Hf2MoSi2Ta (space group Pmc21, No. 26), neutral Ta interstitial, 24-atom cell, from the pure elements by r2SCAN+SOC -> formation energy 7.06 eV
Ga2O8SbTa (space group Cmmm, No. 65), neutral O vacancy (next to 1 Ga, 1 Sb and 1 Ta), 24-atom cell, from the pure elements by r²SCAN -> formation energy 3.82 eV
K2Li2HfSe4 (space group C2/m), neutral Li vacancy, 27-atom cell, from the pure elements by HSE06 (remark: doubtful: it includes the strain energy of another functional's geometry) -> formation energy 3.32 eV
Ga6Sr (space group P4/mmm, No. 123), neutral Sr interstitial, 28-atom cell, Sr-rich by PET-OMAD-S (machine-learned potential) -> formation energy 3.02 eV
WPt2Ge3 (space group Pmc21), neutral Ge vacancy (next to 2 Ge, 5 Pt and 1 W), 24-atom cell, from the pure elements by r²SCAN -> formation energy 2.26 eV
HfSeTe (space group Cm, No. 8), neutral Se vacancy (site 3 of 3), 27-atom cell, from the pure elements by PET-OMAD-S (machine-learned potential) (remark: doubtful: it includes the strain energy of another functional's geometry) -> formation energy 3.19 eV
MgTaIr2 (space group P4/mmm), neutral Mg-on-Ir antisite, 32-atom cell, from the pure elements by r²SCAN -> formation energy 1.49 eV
Se8Ta3W, neutral Se vacancy (site 3 of 4) in a sheet, 36-atom cell, from the pure elements by r²SCAN -> formation energy 2.87 eV
Ag3CuLa2Sn4 (space group P-4m2, No. 115), neutral Sn vacancy (site 3 of 3), 30-atom cell, from the pure elements by HSE06 (remark: doubtful: it includes the strain energy of another functional's geometry) -> formation energy 1.07 eV
Ge4SiSn (space group P1, No. 1), neutral Sn-on-Ge antisite defect (site 3 of 8), 24-atom cell, from the pure elements by SCAN (remark: doubtful: it includes the strain energy of another functional's geometry) -> formation energy 0.19 eV
ordered Ga0.5Al0.5As (space group Pm, No. 6), neutral As interstitial, 48-atom cell, from the pure elements by GGA-PBEsol -> formation energy 3.12 eV
GaGe2Na5 (space group P21/m, No. 11), neutral Ga-on-Na antisite defect (12-fold site), 32-atom cell, from the pure elements by r²SCAN -> formation energy 1.01 eV
Hf6FeNi (space group C2/m), neutral H interstitial, 32-atom cell, from the pure elements by r2SCAN+rVV10 -> formation energy -0.71 eV
CNSc4 (space group P2/m, No. 10), neutral Sc vacancy (next to 1 C and 2 N), 24-atom cell, from the pure elements by vdW-DF-C09 (remark: doubtful: it includes the strain energy of another functional's geometry) -> formation energy 3.46 eV
InNaP (space group C2/m, No. 12), neutral Na vacancy, 36-atom cell, from the pure elements by PET-OMat-S (machine-learned potential) -> formation energy 1.04 eV
Hf2Pd (space group Fd-3m), neutral Pd interstitial, 24-atom cell, Hf-rich by vdW-DF (remark: doubtful: it includes the strain energy of another functional's geometry) -> formation energy 1.74 eV
Y5SiSe4 (space group I4/m), neutral Y vacancy (next to 5 Se and 1 Si), 30-atom cell, from the pure elements by PET-OMAD-S (machine-learned potential) -> formation energy 2.27 eV
Pd4Sb4Sr3 (space group Immm, No. 71), neutral Pd vacancy (3-fold site), 33-atom cell, from the pure elements by GGA-PBEsol -> formation energy 1.02 eV
Sr2TiTaO6 (space group Fm-3m), neutral O vacancy, 30-atom cell, from the pure elements by SevenNet-0 (machine-learned potential) -> formation energy 6.24 eV
BaCaLa2Rh (space group P4/mmm), neutral O interstitial, 30-atom cell, from the pure elements by GGA-PBEsol -> formation energy -5.30 eV
Al6CoCu (space group Pmmm, No. 47), neutral Co vacancy, 32-atom cell, from the pure elements by GGA-PBEsol -> formation energy 1.39 eV
α-O3U (space group P-3m1, No. 164), neutral H interstitial, 36-atom cell, O-rich by OFR2 (remark: doubtful: it includes the strain energy of another functional's geometry) -> formation energy -0.25 eV
WMo (space group R3), neutral O interstitial, 32-atom cell, W-rich by GGA-PBEsol -> formation energy -0.09 eV
L12 LaSn3 (space group Pm-3m, No. 221), neutral Sn interstitial, 32-atom cell, Sn-rich by GGA-PBEsol -> formation energy 1.73 eV
ordered Mg0.5Cd0.5S (space group Pmc21, No. 26), neutral Cd interstitial, 32-atom cell, from the pure elements by LDA (remark: doubtful: it includes the strain energy of another functional's geometry) -> formation energy 2.15 eV
Ag2In3La3Rh (space group P31m, No. 157), neutral Ag vacancy, 27-atom cell, from the pure elements by SevenNet-0 (machine-learned potential) -> formation energy 0.70 eV
AlC2Ta2Zr (space group P63/mmc, No. 194), neutral O interstitial, 48-atom cell, from the pure elements by r²SCAN -> formation energy -3.83 eV
K2YBiS4 (space group P2/m), neutral Y-on-K antisite (site 2 of 2), 32-atom cell, from the pure elements by GGA-PBEsol -> formation energy 1.27 eV
AsCu3S4 (space group P-43m, No. 215), neutral Cl interstitial, 32-atom cell, from the pure elements by r2SCAN+SOC (remark: doubtful: it includes the strain energy of another functional's geometry) -> formation energy 1.36 eV
Pd6Sb4Sr (space group P-6m2, No. 187), neutral Pd-on-Sb antisite defect (9-fold site), 33-atom cell, from the pure elements by SevenNet-l3i5 (machine-learned potential) -> formation energy 1.45 eV
Fe9HfW2 (space group R-3m, No. 166), neutral W vacancy, 36-atom cell, from the pure elements by r²SCAN -> formation energy 3.09 eV
C7Hf5Ti2 (space group C2/m, No. 12), neutral Hf vacancy (site 1 of 3), 42-atom cell, from the pure elements by r2SCAN+D3(BJ)-ATM+SOC (remark: doubtful: it includes the strain energy of another functional's geometry) -> formation energy 9.89 eV